DFT results

Task: estimate the r2SCAN result for a molecule of O2 occupying an interstice of an amorphous InGaZnO4 network quenched at 3 kelvin per picosecond (charge -1, as a superoxide ion, with O bonded to Zn at 2.37 Å, and O bonded to In at 2.25 Å, Ga at 2.26 Å) (remark: a learned potential made the glass).
Answer: O–O bond distance 1.330 Å, harmonic wavenumber of the highest localised defect vibration (host immobilised) 1135 cm^-1 and mean atoms-in-molecules (AIM) charge of that oxygen -0.41 e

Task: estimate the r2SCAN-D4//ωB97X-D3(BJ) result for the gas-phase ion-pair formation e⁻ + AsH2Et → AsHEt⁺ + H⁻ + e⁻ (remark: not checked against measurements).
Answer: thermochemical onset at 0 K 10.31 eV

Q: What does r2SCAN+rVV10 on rev-vdW-DF2 geometries give for an ordered monolayer of the carboxylic acid C9H18O2 (R-COOH → RCOO* + ½ H2, R = octyl) on uncoated TiN(100) substrate (remark: not checked against measurements; a small difference, which magnifies errors)?
A: The reaction energy ΔE_r per molecule inserted into the monolayer (from 3.20 to 3.74 molecules/nm², negative if downhill) is -3.9 eV and the reaction energy ΔE_r per molecule inserted into the monolayer (from 3.74 to 4.48 molecules/nm², negative if downhill) is -3.2 eV.

Task: estimate the rev-vdW-DF2//r2SCAN+rVV10 result for acetic acid adsorbed on bare GaAs(110) (coverage 0.74 per nm², intact) (remark: the same calculation in r2SCAN+rVV10 missed its lab check).
Answer: E_ads (negative for stable adsorption) -0.86 eV

Task: estimate the PBE0-D3(BJ) on r2SCAN+rVV10 geometries result for the reaction Si-O + HF → Si-F + H-O of one molecule with one Si-O bond in amorphous phase of SiO2 (mean over 3 typical bonds) (remark: barely checked against measurements; a learned potential made the glass; probably about 0.2 eV too low, to judge by coupled cluster on molecules).
Answer: ΔE‡ (relative to the separated gas molecule and glass) 1.05 eV and E_TS − E(lowest state of the molecule beside the bond) 1.36 eV

Task: estimate the r2SCAN-D4//ωB97X-D3(BJ) result for the gas-phase dissociative ionization e⁻ + n-C4F9 → C2F5 + C2F4⁺ + 2 e⁻ (parent molecule: nonafluorobutyl radical) (remark: not checked against measurements).
Answer: thermochemical onset at 0 K 11.13 eV

Task: estimate the HSE06 + Boltzmann transport with a constant mean free path result for RuLaGe in P4/nmm (r2SCAN structure) (remark: the same calculation in r2SCAN missed its lab check; a component's sign depends on the scattering that is assumed).
Answer: initial slope dρ_H/dB of the ordinary Hall resistivity for B ∥ a at 295 K (negative if electron-like) 1.63 ×10⁻¹⁰ m³/C, low-field ordinary R_H (295 K, H ∥ c) 3.60 ×10⁻¹⁰ m³/C and direction-averaged initial slope dρ_H/dB of the ordinary Hall resistivity at 295 K (negative if electron-like) 2.29 ×10⁻¹⁰ m³/C

Task: estimate the PBEsol ΔSCF on r2SCAN+rVV10 geometries result for a surface Mo atom (bonded to 10 Mo, and to N of the adsorbate; 0.1 Å above the adsorbate-free surface's top heavy atom) beside intact adsorbed NEt3 on bare Mo(110) (coverage 0.89 per nm²) (remark: its lab check passed, but had no case like this).
Answer: Mo 3d5/2 core-level binding energy (CLBE, Fermi-level reference, aligned to one measured peak) 227.79 eV and Mo 3d5/2 CLS relative to the substrate component -0.11 eV